[DFT-HSE06] ordered Hf₀.₅Ti₀.₅Ag₅ (I4/mmm, No. 139), under uniaxial strain of +1% in the [001] direction, other dimensions fixed: calculated band-gap energy = 0.00 eV
[DFT-HSE06] ordered ZrSSe₀.₅Te₀.₅ (Pm, No. 6): calculated band-gap energy = 0.66 eV